- Li<sub>7</sub>TaO<sub>6</sub> (R3), biaxially strained by -0.5% in the (10-10) plane: GLLB-SC calculated bandgap 7.39 eV
- YGe<sub>2</sub> (I4<sub>1</sub>/amd), biaxially strained by +1% in the (001) plane: DFT-HSE06 calculated bandgap 0.00 eV; vs experiment: unstrained YGe2 (Cc (tetragonal), I41/amd): band gap = 0 eV (a metal, no gap)
- C10H6O2 (P-1), at 0.5 GPa: HSE12 calculated bandgap 4.07 eV
- Mn<sub>4</sub>Co<sub>3</sub>Ni (I4/mmm): HSE12s calculated bandgap 0.00 eV
- W<sub>2</sub>Ru<sub>7</sub>Ni (P3m1): DFT-HSE06 calculated bandgap 0.00 eV
- LaAuGa<sub>6</sub> (P4/mmm): MS2 calculated bandgap 0.00 eV
- ZrPdGe2 (P4/nmm): PBEsol+DMFT calculated bandgap 0.00 eV
- PoCl2 (Fm-3m): DFT (LDA) calculated bandgap 0.00 eV
- Mg<sub>2</sub>In<sub>4</sub>AlZnSn<sub>4</sub> (I222), biaxially strained by -0.5% in the (010) plane: DFT-HSE06 calculated bandgap 0.00 eV
- PbCdSTe (R3m): DFT-r2SCAN calculated bandgap 0.40 eV
- BiSbTe (P4/nmm): DFT-HSE06 calculated bandgap 0.00 eV
- Ta<sub>3</sub>Zr<sub>2</sub>Fe<sub>2</sub> (C2/m), biaxially strained by +1.2% in the (001) plane: DFT-HSE06 calculated bandgap 0.00 eV
- AgNCO (Cm): RS-DDH+SOC calculated bandgap 4.79 eV
- Li3SbO4 (P-43n): DFT-HSE06 calculated bandgap 4.18 eV
- AlB<sub>2</sub> (P6/mmm): DFT-HSE06 calculated bandgap 0.00 eV
- Mg<sub>2</sub>Pd<sub>2</sub>Ga (Immm): DFT-PBEsol calculated bandgap 0.00 eV